Calculated properties

Within r²SCAN on HSE06 geometries, a K atom occupying a Ga lattice site (K_Ga) in gallium nitride (charge state 0, S = 1, approximately Cs symmetry) is found to have a total net spin on gallium atoms of -0.04 electrons, a total net spin on potassium atoms of 0.08 electrons and a total net spin on nitrogen atoms of 1.97 electrons.